Ni₂ZrSi₂ (I4/mmm); r2SCAN + Boltzmann transport (remark: this method missed its lab check); electron-phonon resistivity at 373 K along [100]: 20.6 μΩ-cm; electrical resistivity due to phonon scattering at 373 K, current along c: 11.2 μΩ-cm; phonon-limited electrical resistivity at 373 K, averaged over directions: 16.1 μΩ-cm
amorphous HfO₂ with 6.7 OH/nm², inhibitor layer of 1,3-dimethylimidazol-2-ylidene (bound by IMe + H* → C5H9N2*), cell footprint 1.19 nm²; optB88-vdW//r2SCAN+rVV10 (remark: r2SCAN+rVV10 missed its lab check on layers' densities and losses; one more molecule would fit; one patch of a glass that a learned potential made); ΔE per molecule added, θ = 0 → 0.8 nm⁻²: -2.07 eV; ΔE per molecule added, θ = 0.8 → 1.7 nm⁻²: -1.26 eV
amorphous Ta2O5 with 4.7 OH per nm², reaction C3H9OSi* + H2O → C3H10OSi + OH* at a full inhibitor layer of (dimethylamino)trimethylsilane (bound by SiMe3(NMe2) + H* → SiC3H9* + C2H7N; 3.9 per nm²), 1.27 nm² cell; optB88-vdW//r2SCAN+rVV10 (remark: r2SCAN+rVV10 missed its lab check on layers' densities and losses; one patch of a glass that a learned potential made; the slab has a lower form); barrier height measured from the adsorbed state: 0.87 eV; apparent activation energy relative to the separated reactants: 0.13 eV; adsorbed-product state energy with respect to the isolated reactants: -0.39 eV; ΔE_r for non-interacting reactants going to non-interacting products: 0.78 eV; desorption energy E_des of the gas-phase product: 1.17 eV
HCl/Si(100)-(2×1)-Br (one Br bonded to each dimer atom), associative (non-dissociative) adsorption at 0.85 nm⁻²; r2SCAN+rVV10; closest-contact distance between adsorbate H and surface Br atoms not bonded to each other: 2.93 Å; largest adsorption-induced change in Cl-H bond length: 0.006 Å